crystal, symmetry, system, method, result
CoRhScSi2, C2, +0.5% uniaxial strain along [100], r2SCAN, "density of states within about 0.4 eV of the Fermi level 0.469 states/eV per atom; energy relative to the unstrained cell 0.324 meV/atom; uniaxial stress, positive in tension 1.373 GPa"
GaNiPd2, P4/mmm, -, WC, net moment 0.08 μB/atom
AuGaSTe, Cc, -, r2SCAN, mean electron mass 0.34 m_e
ordered CoRuGe0.5Si0.5, P4mm, -, PBEsol, density of states within about 0.2 eV of the Fermi level 1.109 states/eV per atom; spin polarisation near the Fermi level -3.36 %; largest spin moment on one atom 0.973 μB